Si-Si scission by OH⁻(aq) (Si model cluster: Si(SiH3)2(OH)-SiH3), 4 further explicit waters, etchant at 1 mol/L, associative path
functional: r2SCAN-D4/SMD//B3LYP-D4
remark: this method missed its lab check
relative Gibbs energy of the pre-reactive complex (25 °C, separated reactants as zero): -21.0 kJ mol⁻¹
Gibbs energy of activation for TS1 measured from the separated reactants (Si-O formation and H transfer, 25 °C): 23.7 kJ mol⁻¹
Gibbs free energy at 25 °C of adduct intermediate Int1 referenced to the infinitely separated reactants: 10.3 kJ mol⁻¹
ΔG_TS2 (Si-Si breaking, T = 25 °C, relative to the free reactants): 35.5 kJ mol⁻¹
G_rel of intermediate 2 after bond scission and attachment of a new group to the center (25 °C, reference: separated reactants): 4.4 kJ mol⁻¹
free energy of the third activated complex (H transfer) relative to the sum of the individual reactant free energies at 25 °C: -2.2 kJ mol⁻¹

aqueous InF2(H2O)-NHIn(OH)2(H2O) + HCl reaction (In–N cleavage, InN cluster model), 3 further explicit waters, etchant at 1 mol/L, its parts already together, a path on which the metal first binds the new group
functional: r2SCAN-D4/SMD//B3LYP-D4
remark: this method missed its lab check; includes the metal's uptake of water; the metal may hold too few waters; forms with a further bridge, which can be much lower, were left out
relative Gibbs energy of the pre-reactive complex (25 °C, separated reactants as zero): -103.7 kJ mol⁻¹
G_rel of the 1st TS (forming In–Cl bond, 25 °C, zero at separated reactants): -81.2 kJ mol⁻¹
ΔG(separated reactants → intermediate) at 25 °C, with the bond still intact and a new ligand other than water on the metal: -127.5 kJ mol⁻¹
Gibbs free energy ΔG at 25 °C of the second transition state, in which the In–N bond breaks and H is transferred, referenced to infinitely separated reactants: -59.2 kJ mol⁻¹
Gibbs energy ΔG of the post-reactive complex relative to the reactants at infinite separation (25 °C): -131.8 kJ mol⁻¹

GeH2(SiH3)-H + H2O2 + HF in water, oxidation at the Ge-H bond (cluster model of SiGe), 3 further explicit waters, etchant at 1 mol/L, its parts already together, one-step oxidation
functional: ωB97M-V/C-PCM//B3LYP-D4
remark: this method missed its lab check
relative Gibbs energy of the pre-reactive complex (25 °C, separated reactants as zero): 36.2 kJ mol⁻¹
Gibbs energy ΔG of the post-reactive complex relative to the reactants at infinite separation (25 °C): -348.5 kJ mol⁻¹

aqueous Zr(OH)3-OZr(OH)3 + HF2⁻ reaction (Zr–O cleavage, ZrO2 cluster model), 6 further explicit waters, etchant at 1 mol/L, a path on which the metal first binds the new group
functional: ωB97M-V/SMD//B3LYP-D4
remark: this method missed its lab check; includes the metal's uptake of water; the metal may hold too few waters; forms with a further bridge, which can be much lower, were left out
relative Gibbs energy of the pre-reactive complex (25 °C, separated reactants as zero): -104.1 kJ mol⁻¹
G_rel of the 1st TS (forming Zr–F bond, 25 °C, zero at separated reactants): -76.7 kJ mol⁻¹
free energy of intermediate 1 (bond not yet cleaved, new ligand other than water bound to the metal) at 25 °C with respect to the separated reactants: -133.0 kJ mol⁻¹
Gibbs energy of the Zr–F bond-forming transition state (TS2) at 25 °C measured from the reactants at infinite separation: -102.9 kJ mol⁻¹
Gibbs free energy of the second intermediate (bond intact, new non-water ligand on the metal) relative to the separated reactants at 25 °C: -160.1 kJ mol⁻¹
Gibbs energy of the third transition state relative to the separated reactants (Zr-O forms and Zr-O breaks, 25 °C): -99.8 kJ/mol

Ge–Ge bond scission by NH2O⁻ in water for the germanium model cluster GeH(GeH3)(OH)–GeH3, 3 further explicit waters, etchant at 1 mol/L, associative path
functional: PBE0-D3(BJ)/SMD//B3LYP-D4
remark: this method missed its lab check
relative Gibbs energy of the pre-reactive complex (25 °C, separated reactants as zero): 1.0 kJ mol⁻¹
Gibbs free energy at 25 °C of adduct intermediate Int1 referenced to the infinitely separated reactants: 13.0 kJ mol⁻¹
G_rel of intermediate 2 after bond scission and attachment of a new group to the center (25 °C, reference: separated reactants): 54.2 kJ mol⁻¹
free energy of the third activated complex (H transfer) relative to the sum of the individual reactant free energies at 25 °C: 73.5 kJ mol⁻¹
Gibbs energy ΔG of the post-reactive complex relative to the reactants at infinite separation (25 °C): 21.6 kJ mol⁻¹

Si–Si bond scission in Si(OH)3-Si(OH)3 (Si cluster model) by aqueous OH⁻, 3 further explicit waters, etchant at 1 mol/L, associative path
functional: LC-ωPBE-D3(BJ)/SMD//B3LYP-D4
remark: this method missed its lab check
relative Gibbs energy of the pre-reactive complex (25 °C, separated reactants as zero): -12.0 kJ mol⁻¹
G_rel of the 1st TS (forming Si–O bond, 25 °C, zero at separated reactants): 25.4 kJ mol⁻¹
Gibbs free energy at 25 °C of adduct intermediate Int1 referenced to the infinitely separated reactants: 8.9 kJ mol⁻¹
ΔG_TS2 (Si-Si breaking, T = 25 °C, relative to the free reactants): 53.6 kJ mol⁻¹
G_rel of intermediate 2 after bond scission and attachment of a new group to the center (25 °C, reference: separated reactants): 20.0 kJ mol⁻¹
Gibbs free energy change at 25 °C from the separated reactants to the third transition state (2 H transfers): 21.5 kJ mol⁻¹

the aqueous oxidation of the Si-Si bond of SiH(SiH3)2-SiH3 (a cluster model of silicon) by HO2⁻, 4 further explicit waters, etchant at 1 mol/L, multistep oxidation
functional: ωB97M-V/C-PCM//B3LYP-D4
remark: this method missed its lab check
relative Gibbs energy of the pre-reactive complex (25 °C, separated reactants as zero): 25.6 kJ mol⁻¹
G_rel of the 1st TS (forming Si–O bond, 25 °C, zero at separated reactants): 26.9 kJ mol⁻¹
ΔG of the pre-cleavage intermediate measured from the separated reactants at 25 °C: 12.7 kJ mol⁻¹
G_rel of TS2 (Si–O formation + Si–Si scission + O–O scission + H transfer, 25 °C, zero at isolated reactants): 44.4 kJ mol⁻¹
Gibbs energy ΔG of the post-reactive complex relative to the reactants at infinite separation (25 °C): -486.7 kJ mol⁻¹

the aqueous oxidation of the Ge-H bond of Ge(SiH3)3-H (a cluster model of SiGe) by H2SO5, 3 further explicit waters, etchant at 1 mol/L, its parts already together, one-step oxidation
functional: LC-ωPBE-D3(BJ)/SMD//B3LYP-D4
remark: this method missed its lab check
relative Gibbs energy of the pre-reactive complex (25 °C, separated reactants as zero): 34.2 kJ mol⁻¹
ΔG(separated reactants → TS) at 25 °C with Ge–O/H–O forming, Ge–H/O–O breaking and 2 H transferring: 138.5 kJ mol⁻¹
Gibbs energy ΔG of the post-reactive complex relative to the reactants at infinite separation (25 °C): -368.0 kJ mol⁻¹

Si-O bond breaking by H2O in the water-solvated SiH2(GeH3)-OH cluster model of SiGe, 3 further explicit waters, in pure water, associative path
functional: ωB97M-V/SMD//B3LYP-D4
remark: this method missed its lab check
relative Gibbs energy of the pre-reactive complex (25 °C, separated reactants as zero): 15.6 kJ mol⁻¹
Gibbs free energy of the intermediate (adduct) relative to the separated reactants at 25 °C: 93.5 kJ mol⁻¹
Gibbs energy ΔG of the post-reactive complex relative to the reactants at infinite separation (25 °C): 14.7 kJ mol⁻¹

the aqueous cleavage of the Ge-O bond of Ge(OH)F2-OSiH3 (a cluster model of SiGe's oxide) by F⁻, 3 further explicit waters, etchant at 1 mol/L, associative path
functional: ωB97M-V/C-PCM//B3LYP-D4
remark: this method missed its lab check
relative Gibbs energy of the pre-reactive complex (25 °C, separated reactants as zero): 12.9 kJ mol⁻¹
G_rel of the 1st TS (forming Ge–O bond, 25 °C, zero at separated reactants): 8.3 kJ mol⁻¹
Gibbs free energy at 25 °C of adduct intermediate Int1 referenced to the infinitely separated reactants: -23.7 kJ mol⁻¹
second-intermediate free energy referenced to the free reactants (adduct, 25 °C): -45.1 kJ mol⁻¹
G_rel of TS3 (Ge–F formation + H transfer, 25 °C, zero at isolated reactants): 5.1 kJ mol⁻¹
Int3 adduct free energy vs. free reactants (25 °C): -3.1 kJ mol⁻¹

the aqueous cleavage of the In-O bond of In(OH)2(H2O)-OIn(OH)2(H2O) (a cluster model of In2O3) by oxalic acid, 3 further explicit waters, etchant at 1 mol/L, a path on which the metal first binds the new group
functional: ωB97M-V/C-PCM//B3LYP-D4
remark: this method missed its lab check; includes the metal's uptake of water; the metal may hold too few waters; forms with a further bridge, which can be much lower, were left out
relative Gibbs energy of the pre-reactive complex (25 °C, separated reactants as zero): -105.6 kJ mol⁻¹
G_rel of the 1st TS (forming In–O bond, 25 °C, zero at separated reactants): -85.7 kJ mol⁻¹
Gibbs energy of the In–O bond-forming transition state (TS2) at 25 °C measured from the reactants at infinite separation: -115.5 kJ mol⁻¹
Gibbs free energy of the second intermediate (bond intact, new non-water ligand on the metal) relative to the separated reactants at 25 °C: -168.5 kJ mol⁻¹
Gibbs free energy of TS3 (In-O bond cleavage) relative to the separated reactants at 25 °C: -112.2 kJ mol⁻¹

the aqueous cleavage of the Si-O bond of Si(OH)2-O in the ring Si(OH)2O(SiH2O)3 (a cluster model of SiO2) by HF with HCl, 3 further explicit waters, etchant at 1 mol/L, its parts already together, associative path
functional: ωB97M-V/C-PCM//B3LYP-D4
remark: this method missed its lab check
relative Gibbs energy of the pre-reactive complex (25 °C, separated reactants as zero): 24.1 kJ mol⁻¹
Gibbs free energy of the first transition state (Si-F bond formation and 3 H transfers) relative to the separated reactants at 25 °C: 58.0 kJ mol⁻¹
Gibbs free energy at 25 °C of adduct intermediate Int1 referenced to the infinitely separated reactants: 15.3 kJ mol⁻¹
relative Gibbs energy of TS2 (hydrogen transfer, 25 °C, separated reactants as zero): 55.6 kJ mol⁻¹
second-intermediate free energy referenced to the free reactants (adduct, 25 °C): 40.0 kJ mol⁻¹
Int3 adduct free energy vs. free reactants (25 °C): 41.7 kJ mol⁻¹

breaking of the Si-O bond in a cluster model of SiGe, SiH2(GeH3)-OH, by HF with H3O⁺ participation in the aqueous phase, 3 further explicit waters, etchant at 1 mol/L, its parts already together, associative path
functional: LC-ωPBE-D3(BJ)/SMD//B3LYP-D4
remark: this method missed its lab check
relative Gibbs energy of the pre-reactive complex (25 °C, separated reactants as zero): 27.9 kJ mol⁻¹
Gibbs free energy of the first transition state (Si-F bond formation and 3 H transfers) relative to the separated reactants at 25 °C: 45.5 kJ mol⁻¹
Gibbs free energy of the intermediate (adduct) relative to the separated reactants at 25 °C: 8.5 kJ mol⁻¹
Gibbs energy ΔG of the post-reactive complex relative to the reactants at infinite separation (25 °C): 2.4 kJ mol⁻¹

the aqueous cleavage of the B-O bond of B(OH)2-OSi(OH)3 (a cluster model of borosilicate glass) by H3PO4, 4 further explicit waters, etchant at 1 mol/L, associative path
functional: LC-ωPBE-D3(BJ)/SMD//B3LYP-D4
remark: this method missed its lab check
relative Gibbs energy of the pre-reactive complex (25 °C, separated reactants as zero): 14.7 kJ mol⁻¹
G_rel of the 1st TS (forming B–O bond, 25 °C, zero at separated reactants): 38.2 kJ mol⁻¹
Gibbs free energy at 25 °C of adduct intermediate Int1 referenced to the infinitely separated reactants: 25.2 kJ mol⁻¹
relative Gibbs energy of TS2 (hydrogen transfer, 25 °C, separated reactants as zero): 44.1 kJ mol⁻¹
second-intermediate free energy referenced to the free reactants (adduct, 25 °C): 41.4 kJ mol⁻¹
Gibbs free energy of TS3 (B-O bond cleavage) relative to the separated reactants at 25 °C: 53.5 kJ mol⁻¹

Ge–O scission in SiGe oxide by F⁻(aq) (cluster model: Ge(OH)3-OSiH3), 4 further explicit waters, etchant at 1 mol/L, associative path
functional: ωB97M-V/C-PCM//B3LYP-D4
remark: this method missed its lab check
relative Gibbs energy of the pre-reactive complex (25 °C, separated reactants as zero): -1.9 kJ mol⁻¹
G_rel of the 1st TS (forming Ge–F bond, 25 °C, zero at separated reactants): 10.1 kJ mol⁻¹
Gibbs free energy of the intermediate (adduct) relative to the separated reactants at 25 °C: -11.3 kJ mol⁻¹
Gibbs free energy of TS2 (Ge–O bond cleavage) relative to the separated reactants at 25 °C: 43.5 kJ mol⁻¹
Gibbs energy ΔG of the post-reactive complex relative to the reactants at infinite separation (25 °C): 3.9 kJ mol⁻¹

the aqueous cleavage of the Si-N bond of Si(NH2)2(OH)-NHSiH3 (a cluster model of silicon nitride) by water, 1 further explicit water, in pure water, associative path
functional: ωB97M-V/SMD//B3LYP-D4
remark: this method missed its lab check
relative Gibbs energy of the pre-reactive complex (25 °C, separated reactants as zero): 13.2 kJ mol⁻¹
Gibbs free energy of the first transition state (Si-O bond formation and 2 H transfers) relative to the separated reactants at 25 °C: 74.0 kJ mol⁻¹
Gibbs free energy at 25 °C of adduct intermediate Int1 referenced to the infinitely separated reactants: -5.7 kJ mol⁻¹
second-intermediate free energy referenced to the free reactants (adduct, 25 °C): 47.8 kJ mol⁻¹
Int3 adduct free energy vs. free reactants (25 °C): 33.1 kJ mol⁻¹
free energy of the Si–N bond-breaking transition state TS4 relative to the isolated reactants at 25 °C: 35.1 kJ mol⁻¹

the aqueous cleavage of the Ti-O bond of Ti(OH)3-OTi(OH)3 (a cluster model of TiO2) by HF, 4 further explicit waters, etchant at 1 mol/L, a path on which the metal first binds the new group
functional: ωB97M-V/C-PCM//B3LYP-D4
remark: this method missed its lab check; includes the metal's uptake of water; the metal may hold too few waters; forms with a further bridge, which can be much lower, were left out
relative Gibbs energy of the pre-reactive complex (25 °C, separated reactants as zero): -7.0 kJ mol⁻¹
G_rel of the 1st TS (forming Ti–F bond, 25 °C, zero at separated reactants): 5.7 kJ mol⁻¹
ΔG(separated reactants → intermediate) at 25 °C, with the bond still intact and a new ligand other than water on the metal: -58.5 kJ mol⁻¹
Gibbs free energy of TS2 (Ti–O bond cleavage) relative to the separated reactants at 25 °C: -6.6 kJ mol⁻¹
Gibbs energy ΔG of the post-reactive complex relative to the reactants at infinite separation (25 °C): -12.3 kJ mol⁻¹

aqueous cleavage of the Si-O bond of Si(NH2)(OH)2-OSiH3 (a cluster model of silicon oxynitride) by HO2⁻ (keeping its O-O bond), 3 further explicit waters, etchant at 1 mol/L, associative path
functional: ωB97M-V/SMD//B3LYP-D4
remark: this method missed its lab check
relative Gibbs energy of the pre-reactive complex (25 °C, separated reactants as zero): -4.8 kJ mol⁻¹
Gibbs energy of activation for TS1 measured from the separated reactants (Si-O formation and H transfer, 25 °C): 40.0 kJ mol⁻¹
Gibbs free energy at 25 °C of adduct intermediate Int1 referenced to the infinitely separated reactants: 6.0 kJ mol⁻¹
relative Gibbs energy of TS2 (hydrogen transfer, 25 °C, separated reactants as zero): 20.8 kJ mol⁻¹
second-intermediate free energy referenced to the free reactants (adduct, 25 °C): -2.4 kJ mol⁻¹
relative Gibbs energy of the third transition state (Si-O bond formation, 25 °C, separated reactants = 0): 30.3 kJ mol⁻¹

aqueous oxidation of the Si-Si bond of SiF-Si at a corner of a ten-atom cage cut from silicon and capped with H, as on a (111) face (a cluster model of silicon) by H2O2 with F⁻, 3 further explicit waters, etchant at 1 mol/L, its parts already together, multistep oxidation
functional: r2SCAN-D4/SMD//B3LYP-D4
remark: this method missed its lab check
relative Gibbs energy of the pre-reactive complex (25 °C, separated reactants as zero): 26.8 kJ mol⁻¹
Gibbs free energy of the first transition state (Si-O bond formation and 2 H transfers) relative to the separated reactants at 25 °C: 60.8 kJ mol⁻¹
Gibbs free energy of the intermediate (adduct) relative to the separated reactants at 25 °C: 21.3 kJ mol⁻¹
G_rel of TS2 (Si–O formation + Si–Si scission + O–O scission + H transfer, 25 °C, zero at isolated reactants): 37.6 kJ mol⁻¹
Gibbs energy ΔG of the post-reactive complex relative to the reactants at infinite separation (25 °C): -473.3 kJ mol⁻¹

aqueous cleavage of the Si-O bond of Si(OH)3-OC2H5 (a cluster model of deposited SiO2) by water, 3 further explicit waters, in pure water, associative path
functional: LC-ωPBE-D3(BJ)/SMD//B3LYP-D4
remark: this method missed its lab check
relative Gibbs energy of the pre-reactive complex (25 °C, separated reactants as zero): 10.5 kJ mol⁻¹
G_rel of the 1st TS (forming Si–O bond, 25 °C, zero at separated reactants): 66.2 kJ mol⁻¹
Gibbs free energy at 25 °C of adduct intermediate Int1 referenced to the infinitely separated reactants: 63.2 kJ mol⁻¹
second-intermediate free energy referenced to the free reactants (adduct, 25 °C): 93.7 kJ mol⁻¹
Int3 adduct free energy vs. free reactants (25 °C): 59.0 kJ mol⁻¹
Gibbs energy ΔG of the post-reactive complex relative to the reactants at infinite separation (25 °C): 10.7 kJ mol⁻¹

water-driven Si-H bond cleavage of the silicon native oxide model Si(OSiH3)(SiH3)2-H in aqueous solution with NH3 assisting, 3 further explicit waters, etchant at 1 mol/L, associative path
functional: r2SCAN-D4/SMD//B3LYP-D4
remark: this method missed its lab check
relative Gibbs energy of the pre-reactive complex (25 °C, separated reactants as zero): 29.5 kJ mol⁻¹
Gibbs energy of activation for TS1 measured from the separated reactants (Si-O formation and H transfer, 25 °C): 40.7 kJ mol⁻¹
Gibbs free energy of the intermediate (adduct) relative to the separated reactants at 25 °C: 36.2 kJ mol⁻¹
G_rel of the second TS (Si–H bond rupture with H transfer, 25 °C, zero at the isolated reactants): 47.5 kJ mol⁻¹
Gibbs energy ΔG of the post-reactive complex relative to the reactants at infinite separation (25 °C): -69.0 kJ mol⁻¹

breaking of the Al-O bond in a cluster model of Al2O3, AlF2(H2O)-OAl(OH)2(H2O), by HF with H3O⁺ participation in the aqueous phase, 3 further explicit waters, etchant at 1 mol/L, its parts already together, a path on which the metal first binds the new group
functional: ωB97M-V/SMD//B3LYP-D4
remark: this method missed its lab check; includes the metal's uptake of water; the metal may hold too few waters; forms with a further bridge, which can be much lower, were left out
relative Gibbs energy of the pre-reactive complex (25 °C, separated reactants as zero): -77.7 kJ mol⁻¹
G_rel of the 1st TS (forming Al–F bond, 25 °C, zero at separated reactants): -59.9 kJ mol⁻¹
ΔG(separated reactants → intermediate) at 25 °C, with the bond still intact and a new ligand other than water on the metal: -110.7 kJ mol⁻¹
Gibbs free energy of TS2 (Al–O bond cleavage) relative to the separated reactants at 25 °C: -67.8 kJ mol⁻¹
Gibbs energy ΔG of the post-reactive complex relative to the reactants at infinite separation (25 °C): -79.5 kJ mol⁻¹

the aqueous cleavage of the Si-N bond of SiCl(OH)2-NHSiH3 (a cluster model of nitride with leftover Cl) by H2F3⁻, 3 further explicit waters, etchant at 1 mol/L, associative path
functional: ωB97M-V/SMD//B3LYP-D4
remark: this method missed its lab check
relative Gibbs energy of the pre-reactive complex (25 °C, separated reactants as zero): 8.3 kJ mol⁻¹
Gibbs energy of activation for TS1 measured from the separated reactants (Si-F formation and H transfer, 25 °C): 33.5 kJ mol⁻¹
Gibbs free energy at 25 °C of adduct intermediate Int1 referenced to the infinitely separated reactants: -3.6 kJ mol⁻¹
relative Gibbs energy of TS2 (hydrogen transfer, 25 °C, separated reactants as zero): 13.0 kJ mol⁻¹
second-intermediate free energy referenced to the free reactants (adduct, 25 °C): -20.1 kJ mol⁻¹
Gibbs free energy of TS3 (Si-N bond cleavage) relative to the separated reactants at 25 °C: -9.6 kJ mol⁻¹

aqueous oxidation of the Si-Si bond of SiH(OSiH3)(SiH3)-SiH3 (a cluster model of silicon's native oxide) by peracetic acid with HF, 3 further explicit waters, etchant at 1 mol/L, its parts already together, multistep oxidation
functional: LC-ωPBE-D3(BJ)/SMD//B3LYP-D4
remark: this method missed its lab check
relative Gibbs energy of the pre-reactive complex (25 °C, separated reactants as zero): 21.1 kJ mol⁻¹
Gibbs free energy of the first transition state (Si-O bond formation and 3 H transfers) relative to the separated reactants at 25 °C: 85.1 kJ mol⁻¹
Gibbs free energy of the intermediate (adduct) relative to the separated reactants at 25 °C: 82.1 kJ mol⁻¹
G_rel of TS2 (Si–O formation + Si–Si scission + O–O scission + H transfer, 25 °C, zero at isolated reactants): 106.2 kJ mol⁻¹
Gibbs energy ΔG of the post-reactive complex relative to the reactants at infinite separation (25 °C): -504.2 kJ mol⁻¹